Calculated properties

formula & space group & system & method & remark & result \\
\hline
gaseous MgH & - & name: magnesium monohydride & binary-encounter-Bethe (BEB) theory on Hartree-Fock orbitals with an ωB97M-V threshold & not checked against measurements & k$_{ion}$ (Maxwellian electrons, k$_{BT}$ = 2 eV) 1.2e-15 m³/s; k$_{ion}$ (Maxwellian electrons, k$_{BT}$ = 3 eV) 5.2e-15 m³/s; k$_{ion}$ (Maxwellian electrons, k$_{BT}$ = 5 eV) 1.9e-14 m³/s; k$_{ion}$ (Maxwellian electrons, k$_{BT}$ = 10 eV) 5.9e-14 m³/s \\
gas-phase dissociative electron attachment e⁻ + BMe(OH2) → B(OH2) + CH3⁻ & - & - & r2SCAN-D4//ωB97X-D3(BJ) & not checked against measurements & thermochemical onset at 0 K 3.69 eV \\
reaction TaCpN(CO)* → TaCpN* + CO* on N-terminated ε-TaN(10-11) & - & - & r2SCAN+rVV10//rev-vdW-DF2 & this method puts whole depositions too far uphill & ΔE$_{rxn}$ (species adsorbed separately) 0.11 eV \\
non-crystalline HfO$_2$ with 6.7 F atoms per square nanometre & - & reaction Hf* + 4 F* + 2 C2H6(g) → Hf vacancy + HfF2(C2H5)2(g) + 2 HF(g) at a top Hf atom (originally bonded to 5 F and 1 O), 1.19 nm² surface cell & RPBE//r2SCAN+rVV10 & r2SCAN+rVV10 missed its lab check on which materials etch; one patch of a glass that a learned potential made; the surface is metastable, as it has a lower form & overall ΔE per removed atom 6.34 eV \\
aqueous cleavage of the Si-N bond of Si(OH)3-NHSiH3 (a cluster model of silicon nitride) by H2O2 (keeping its O-O bond) & - & 3 additional explicit H₂O, etchant at 1 mol L⁻¹, alternative pathway (associative) rather than the lowest found & LC-ωPBE-D3(BJ)/SMD//B3LYP-D4 & this method missed its lab check; ωB97M-V's Si-N barriers are far below those from measured etch rates & ΔG‡ at 25 °C (maximum rise in G from the reactants or any prior minimum) 102.1 kJ mol⁻¹ \\
4H-SiC & #186 & pair made of an O-on-C substitution and a C vacancy defect, 4H polytype, charge -1, spin 1/2, on the hexagonal site of C and the quasi-cubic site of C, about Cs symmetry, nucleus: Si with 3 C at 1.90 to 1.97 Å and 1 Si at 2.42 Å, 2.42 Å from the atom with the most spin, mean of 2 alike & r2SCAN on HSE06 geometries & - & ∫(ρ↑ − ρ↓) dV over the atom's Voronoi cell 0.114 electrons \\
amorphous Si$_3$N$_4$ with 4.3 × 10¹⁴ F/cm² and 4.3 × 10¹⁴ NH/cm² & - & etch step (*N)2SiF2 + HF(g) + H2O(g) → (*N)SiF3 + *NH + H2O(g) (HF breaking the Si-N back bond, with H2O as the proton's relay; once the site has reacted with 1 HF), site: Si, initial bonds: F 1.58 Å, F 1.58 Å, N 1.72 Å, N 1.74 Å, bond broken: 1.72 Å, cell area: 1.16 nm² & r2SCAN+rVV10 & one patch of a glass that a learned potential made; one site of one small amorphous model; the surface is metastable, as it has a lower form & zero-point correction ΔE$_{ZPE}$ to the adsorption energy of the co-adsorbed reactant pair 0.17 eV \\
zinc-blende InAs & F-43m & Zn on In's site, charge -1 & HSE06 hybrid DFT & its small supercell probably lowers the symmetry & isotropic on-site force constant of Zn 5.5 eV/Å² \\
amorphous In-Ga-Zn oxide (In:Ga:Zn = 1:2:1) & - & Ga atom (bonded to 5 O at 1.87 to 1.98 Å), defect-free, quenched sample 4 & HSE06 on r2SCAN geometries & such values missed their lab check; a learned potential made the glass & C_Q (e²qQ/h) of ⁷¹Ga 15.4 MHz \\
CO adsorbed on single-layer WSe$_2$ without a substrate & - & non-dissociative adsorption, θ = 0.66 nm⁻² & HSE06-D3//r2SCAN+rVV10 & not checked against measurements & adsorption energy E$_{ads}$ (negative = exothermic) -0.18 eV \\
Pca2_1 HfO$_2$ (001) slab in vacuum (6 cation layers) & - & polar axis ∥ c, per 1×2 cell (52 Å²): 2 adsorbed OH⁻ (+P face), 2 adsorbed H⁺ (−P face), 1 Si_Hf (outermost cation layer, −P face) & PBEsol on r2SCAN+rVV10 geometries & not checked against measurements; includes a lasting rearrangement of the host & reaction energy for Si doping from alpha-cristobalite, expelling monoclinic-phase HfO$_2$ -0.808 eV per Si \\
amorphous InGaZnO4 & - & Zn atom (bonded to 3 O; to 4 O without the defect; 1.99 Å from the defect) at an O vacancy (charge 0; the missing O was bonded to 2 Ga and 1 Zn; nearest metals Ga at 1.6 Å, Ga at 1.6 Å, Zn at 2.0 Å, Zn at 3.8 Å and In at 3.8 Å) & r2SCAN meta-GGA & not checked against measurements; a learned potential made the glass; with the core hole its sign may differ & initial-state zinc 1s core-electron binding energy minus its mean value in the film without defects 1.17 eV; initial-state chemical shift of the Zn 1s XPS binding energy from the same atom's defect-free value 0.82 eV \\
one molybdenum atom on an unsupported, defect-free monolayer of GaSe & - & adsorption geometry, 64-atom sheet under periodic boundary conditions & HSE06+rVV10 on r2SCAN+rVV10 geometries & - & highest occupied level relative to vacuum on the atom side -4.20 eV; lowest unoccupied level relative to vacuum on the atom side -3.32 eV \\
the reaction Ir(MeCp)(chd)* → Ir(chd)* + (MeCp)* on Ir(111) & - & chd: 1,3-cyclohexadiene & optB88-vdW//rev-vdW-DF2 & this method puts whole depositions too far uphill & ΔE$_{rxn}$ (species adsorbed separately) -2.81 eV \\
reactant complex of the gas-phase abstraction Ru(CH3)Cp(CO)2 + OH → Ru(CH2)Cp(CO)2 + H2O & - & doublet state & r2SCAN-D4//ωB97X-D3(BJ) & not checked against measurements & ΔH(298 K) relative to separated reactants -16.6 kJ mol⁻¹ \\
Cr(CO)6 adsorbed on fluorinated α-Al2O3(0001), with 15.3 bridging F per nm² & - & coverage 0.73 per nm², intact & rev-vdW-DF2//r2SCAN+rVV10 & not checked against measurements & adsorption energy E$_{ads}$ (negative = exothermic) -0.29 eV \\
step in which adsorbed Ta(CH$_3$)$_3$Cl$_2$ and adsorbed Al(CH$_3$)$_2$Cl react to give adsorbed Ta(CH$_3$)$_3$Cl and adsorbed Al(CH$_3$)$_2$Cl$_2$ on Al-terminated Al$_3$Ta(110) & - & - & r2SCAN+rVV10//rev-vdW-DF2 & the same calculation in rev-vdW-DF2 missed its lab check; an adsorbed state has a lower form, perhaps behind a barrier; only an estimate, as no saddle converged; further bonds break past the saddle & activation barrier with respect to the separately adsorbed reactants 1.10 eV \\
calcium- and silicon-codoped wurtzite AlN, with 16.7% and 16.7% of cation sites occupied, respectively & - & single-domain (0001) epitaxial film, +3% biaxial strain, alloy modeled by one Al$_{32}$Ca$_8$Si$_8$N$_{48}$ SQS & DFT-LDA & the same calculation in r2SCAN+rVV10 missed its lab check & out-of-plane d$_{33}$,f of a substrate-clamped film 8.30 pm/V \\
vacuum-separated Hf$_{0.5}$Zr$_{0.5}$O$_2$ ($\bar{1}$11) slab containing 5 cation layers and constructed from the monoclinic structure (space group P21/c) & - & alternating Hf and Zr planes, -3% biaxial strain, clean surfaces & r2SCAN+rVV10 & not checked against measurements & E$_{surf}$ (mean of both faces, relative to the equally strained crystal) 1.3 J/m2; ΔE vs. unstrained bulk m-phase (P21/c) 433.6 meV per cation; E$_{bulk}$(parent crystal, same strain) − E$_{bulk}$(monoclinic P21/c, unstrained) 91.1 meV per cation; magnitude of the vacuum-level step across the film 0.08 eV \\
vapor-phase conversion of InF$_3$ and Al(C$_2$H$_5$)$_3$ into In(C$_2$H$_5$)F$_2$ and Al(C$_2$H$_5$)$_2$F by exchange of ligands & - & - & ωB97X-D3(BJ) & - & S(products) − S(reactants) at 298 K and 1 bar 18.6 J/(mol K); ZPE contribution to the enthalpy of reaction 4.3 kJ mol⁻¹ \\
an isolated pair of neutral Ar and Sr atoms & - & lowest electronic state found, positive if the Sr end is positive & scalar-relativistic r2SCAN & - & electric dipole moment at an internuclear distance of 2 Å -1.46 D; electric dipole moment at an internuclear distance of 2.2 Å -2.17 D; electric dipole moment at an internuclear distance of 2.4 Å -2.62 D; electric dipole moment at an internuclear distance of 2.6 Å -2.79 D; electric dipole moment at an internuclear distance of 2.8 Å -2.73 D; electric dipole moment at an internuclear distance of 3 Å -2.51 D \\
wz-AlN with La on 8.33% of all cation sites, added plane by plane to adjacent (0001) layers & - & unstressed, Al$_{44}$La$_4$N$_{48}$ simulation cell, collective (uniform) polarization switching through a layered hexagonal intermediate structure & r2SCAN+rVV10 & not checked against measurements & ferroelectric switching barrier 307.9 meV per formula unit; energy difference between the reversed and initial states at fixed dopant positions 0.0 meV per formula unit; ferroelectric polarization P$_s$ along c, half of the total reversal 2P_s 127.5 μC/cm² \\
a-Zr$_2$Al$_2$O$_7$ & - & one He atom, guest in the most stable position of one cell, its centre 2.54 Å from the nearest atom of the empty glass, nearest guest–host pair He–O at 2.57 Å & rev-vdW-DF2 on r2SCAN+rVV10 geometries & not checked against measurements; a learned potential made the glass & dissolution energy (referenced to the free gas, negative if favorable) 0.20 eV \\
elementary step Al(C$_2$H$_5$)$_2$I* + * → Al(C$_2$H$_5$)$_2$* + I* on Al$_3$Ti(110) with Al termination & - & - & harmonic transition-state theory on r2SCAN+rVV10//rev-vdW-DF2 & the same calculation in rev-vdW-DF2 missed its lab check on barriers & log10 k$_{fwd}$ (s⁻¹) at 200 °C 12.1; log10 k$_{fwd}$ (s⁻¹) at 300 °C 12.1; log10 k$_{fwd}$ (s⁻¹) at 400 °C 12.1; log₁₀(k_−1/s⁻¹), reverse step, per site with θ = 1 for each reacting adsorbate, T = 300 °C 10.1; reactive sticking coefficient at 300 °C (log10) 0.0 \\